DFT results

AlLa$_3$NiO$_7$ (space group P6$_3$)
functional: r²SCAN+U
ΔH$_f$: -3.29 eV per atom

Si$_3$Ti$_2$Zr$_3$ (space group Pnma)
functional: r2SCAN
ΔH$_f$: -0.75 eV per atom

Rb8Pd3PtGe4O16 (space group P-4)
functional: r2SCAN
ΔH$_f$: -1.48 eV per atom

Gd10Lu3Sc3O24 (space group R3)
functional: r2SCAN
ΔH$_f$: -3.75 eV per atom

ThPt2In (space group P63/mmc)
functional: r2SCAN
ΔH$_f$: -1.08 eV per atom

AsNbO$_5$ (space group P4/n)
functional: r²SCAN+D4
ΔH$_f$: -2.15 eV per atom

BCo$_4$Y (space group P6/mmm)
functional: r2SCAN
ΔH$_f$: -0.21 eV per atom

BaGeMg$_3$N$_4$ (space group P$\bar{1}$)
functional: r2SCAN
ΔH$_f$: -0.87 eV per atom